| Crystal | Case | Functional | Remark | N 1s binding energy (referenced to the vacuum level of the adsorbate-free surface, calibrated to one measured line) [eV] |
|---|---|---|---|---|
| amorphous SiO2 with 4.1 OH per nm² | N atom (in C2H6NZr; bonded to 2 C and Zr) of the adsorbed product of the step O-H* + (O)2Zr(NMe2)2* → (O)3Zr(NMe2)* + HNMe2 (earlier: Zr(NMe2)4 binds at O-H and loses NMe2 as HNMe2, then the grafted group loses NMe2 as HNMe2 to another O-H), coverage 0.69 per nm² | r²SCAN ΔSCF on r²SCAN+rVV10 geometries | its lab check passed, but had no case like this; one small patch, and a learned potential made the glass; the surface is metastable, as it has a lower form; the product may have lower forms | 403.90 |